Calculated properties

crystal & symmetry & theory & computed smallest direct gap [eV] \\
\hline
Cs3LiPb4 & Cmcm & HSE06 & 0.59 \\